Calculated properties

Crystal & Symmetry & System & Theory & Calculated band gap [eV] & measured \\
\hline
monoclinic Mg$_3$Pb$_4$Se$_7$ & C2/m & (110)-oriented surface, film thickness 8.0 Å & HSE12 & 2.74 & - \\
NiAl$_2$ & - & slab cut parallel to the (100) plane, film thickness ca. 8 Å, Miller indices {100} in the underlying tetragonal lattice, In substitution at the outermost Al positions & HLE17 & 0.00 & - \\
orthorhombic GdPd$_2$Si & Pnma & - & HSE06 & 0.00 & - \\
Sc$_2$Au$_2$Zn$_3$ & - & slab cut parallel to the (100) plane, roughly 9 angstroms thick, using the ordered phase's crystallographic axes & HSE06 & 0.00 & - \\
rhombohedral Sr$_2$LaRh & R3m & (11-20)-oriented surface, film thickness 10.4 Å & HSE03 & 0.00 & - \\
orthorhombic Al$_3$PAs$_2$ & Imm2 & (010)-oriented surface, film thickness 11.9 Å & PBE0@PBE & 2.42 & - \\
monoclinic Sc$_2$NO & C2/c & (110)-oriented surface, film thickness 9.5 Å & HSE06 & 0.00 & - \\
InGaAl2S4Se2 & Cm & - & LDA & 1.30 & - \\
Nb3Si2 & P4/mbm & - & OFR2 & 0.00 & - \\
monoclinic BaTiO$_3$ (barium titanate) & P2$_1$/m & (001)-oriented surface, film thickness 12.6 Å & HISS & 5.87 & bulk BaTiO3 (perovskite, P4mm): band gap = 3.3 eV (approximate) \\
rhombohedral Na$_4$HgP$_2$ & R-3m & (11-20)-oriented surface, film thickness 7.5 Å & HSE06@PBE & 1.12 & - \\
Mg4Sn3 & Immm & - & HSE06 & 0.00 & - \\
orthorhombic Ti$_3$Rh$_2$Cu$_2$Al & Pmm2 & - & SCAN & 0.00 & - \\
SrPd2Sb2 & P4/nmm & - & HSE06 & 0.00 & band gap = 0 eV (CaBe2Ge2 type, a metal, no gap) \\
cubic Na$_3$NbSe$_4$ & I-43m & (001)-oriented surface, film thickness 18.4 Å & HSE06 & 2.15 & - \\
tetragonal VPt$_8$ & I4/mmm & - & r²SCAN+rVV10 & 0.00 & - \\
tetragonal MnRh$_2$Al$_3$ & P4/mmm & (110)-oriented surface, film thickness 8.3 Å & HSEsol & 0.00 & - \\
triclinic SnHgS$_2$ & P-1 & (100)-oriented surface, film thickness 3.7 Å & HISS & 0.00 & - \\
tetragonal AgZn$_2$AlSe$_4$ & I-42m & - & HISS & 2.61 & - \\
orthorhombic Ca$_2$PtO$_4$ & Pbam & (100)-oriented surface, film thickness 14.3 Å & HISS+SOC & 2.15 & - \\
tetragonal Ti$_8$Ta & I4/mmm & (110)-oriented surface, film thickness 6.1 Å & PBEsol+DMFT & 0.00 & - \\
tetragonal Hf$_2$CN & P4/nmm & (110)-oriented surface, film thickness 11.4 Å & PBEsol & 0.00 & - \\
monoclinic MgPb$_3$S$_3$Se & Cm & (010)-oriented surface, film thickness 10.2 Å & r²SCAN & 1.02 & - \\
monoclinic IrAsTe & P2$_1$/c & - & HSE06 & 0.73 & - \\